According to PBEsol, ZnRh4Mg2Si (space group P4/mmm) has a heat of formation of -0.64 eV per atom.
According to r2SCAN, Ag5LaF8 (space group I-4m2) has a heat of formation of -2.08 eV per atom.
According to PET-OMat-S (machine-learned potential), SnCo3CaGe (space group P-6m2) has a heat of formation of -0.17 eV per atom.
At the r2SCAN level, Ba2Ag3In (space group Cm) shows a heat of formation of -0.33 eV per atom.
According to PBEsol, Lu3S4 (space group C2/m) has a heat of formation of -2.08 eV per atom.
At the LDA level, SnHf2Se4Te2 (space group P3m1) (remark: doubtful: it includes the strain energy of another functional's geometry) shows a heat of formation of -0.83 eV per atom.
At the rMS-RPBEl level, Ga4TeS3H4 (space group P1) (remark: doubtful: it includes the strain energy of another functional's geometry) shows a heat of formation of -0.31 eV per atom.
According to TM, Li2GaAlO4 (space group I-4) has a heat of formation of -2.42 eV per atom.
At the r2SCAN+D3(BJ) level, Al4P2AsSb (space group Amm2) (remark: doubtful: it includes the strain energy of another functional's geometry) shows a heat of formation of -0.52 eV per atom.
At the HSE06+D3(BJ) level, Au4Se4BrCl3 (space group P1) shows a heat of formation of -0.17 eV per atom.
According to PBEsol, TaNb2Mo2Rh (space group I4mm) has a heat of formation of -0.23 eV per atom.
At the HSE06 level, Ti3WSi3Ge (space group Pm) (remark: doubtful: it includes the strain energy of another functional's geometry) shows a heat of formation of -0.36 eV per atom.
According to r2SCAN, Mn2Mg2S3Se (space group R3m) (remark: not the ground state) has a heat of formation of -1.33 eV per atom.
According to LAK, PdCa3Ba (space group Pm-3m) (remark: doubtful: it includes the strain energy of another functional's geometry) has a heat of formation of -0.29 eV per atom.
At the LDA level, CdRh3 (space group P6_3/mmc) shows a heat of formation of 0.12 eV per atom.
According to r2SCAN, Rb2TeI6 (space group Fm-3m) has a heat of formation of -1.05 eV per atom.
At the optB88-vdW level, Rh9VTi2 (space group P-3m1) (remark: doubtful: it includes the strain energy of another functional's geometry) shows a heat of formation of -0.56 eV per atom.
At the HSE06 level, Au2Pd8FeCr (space group Fmmm) (remark: not the ground state) shows a heat of formation of -0.21 eV per atom.
At the r2SCAN level, Al2Ga3InSb6 (space group Pmm2) shows a heat of formation of -0.23 eV per atom.
According to RPA@r2SCAN, Cu4Pd (space group I4/m) has a heat of formation of -0.10 eV per atom.
According to HSE06, Nb2IrRh (space group P4/mmm) (remark: doubtful: it includes the strain energy of another functional's geometry) has a heat of formation of -0.60 eV per atom.
According to PBEsol, Na4CuI5 (space group Immm) has a heat of formation of -1.11 eV per atom.
At the PBEsol level, ZnMg3O4 (space group Imm2) shows a heat of formation of -2.43 eV per atom.
According to r2SCAN, PdBa2 (space group I4/mmm) has a heat of formation of -0.39 eV per atom.